{"compound": "berlinite aluminum phosphate", "space_group": "P3221, #154", "method": "GGA-PBE", "remark": "doubtful", "harmonic mean of the directional hole effective masses [m_e]": 3.958}
{"compound": "α-silicon nitride", "system": "uniaxial strain ε = -0.8% along [0001]", "method": "GFN1-xTB (tight binding)", "harmonic mean of the directional hole effective masses [m_e]": 2.485, "strain energy [meV per atom]": 0.624, "uniaxial stress (+ tensile, − compressive) [GPa]": -2.229}
{"compound": "monoclinic TaNb2AsO10", "space_group": "Pm, #6", "system": "uniaxial strain ε = -1% along [010]", "method": "SCAN", "harmonic mean of the directional hole effective masses [m_e]": 1.737}
{"compound": "rhombohedral ordered Cd0.2Zn0.8S", "space_group": "R3m, #160", "method": "GGA-PBEsol", "harmonic mean of the directional hole effective masses [m_e]": 0.509}